First-principles data

crystal; space group; system; method; remark; mean electronic relative permittivity; long-wavelength refractive index (mean over directions); lab value
chalcopyrite ZnGeP2; I-42d; -; PBEsol; doubtful; 12.24; 3.498; electronic permittivity 10.07 (chalcopyrite), refractive index 3.14 (at 2300 nm)
Ag4 Br1 Cl3; No. 121; -0.75% [001] uniaxial strain; r2SCAN; -; 3.638; 1.907; -